## ordered TiSi0.5Ge0.5O4 (Pmma)
HSE06 results
calculated band gap: 2.84 eV